Calculated properties

rubidium metaarsenite (No. 57) was studied in G0W0 with spin-orbit coupling, where its calculated bandgap energy equals 6.44 eV.